DFT results

compound  symmetry  theory  mean free path of electrons at 300 K in r2SCAN [nm]
NiBeSi  F4̄3m  phonons alone in r2SCAN, at 300 K  4.1
YPd₂Be₂  I4/mmm  phonons alone in r2SCAN, at 300 K  8.6
NiAs-type PtSb  P6₃/mmc  phonons alone in r2SCAN, at 300 K  6.7
SrNiGe₃  I4mm  phonons alone in r2SCAN, at 300 K  8.4
K₂Li₅Sb₂  P3̄m1  phonons alone in r2SCAN, at 300 K  21.3
ThSnPo  I4/mmm  phonons alone in r2SCAN, at 300 K  24.0
Sc₃GaN  Pm3̄m  phonons alone in r2SCAN, at 300 K  9.1
Li₂Cu₂H  R3̄m  phonons alone in r2SCAN, at 300 K  21.3